When H* on Ru(0001) with 5.9 pre-adsorbed CO* per nm² (supercell area of 1.02 nm²) is calculated with r2SCAN+rVV10//rev-vdW-DF2 (remark: the same calculation in rev-vdW-DF2 missed its lab check on clean surfaces), the formation energy (against H2(g)) is -0.67 eV and the change in adsorption energy from the clean surface (positive if weaker) is 0.06 eV.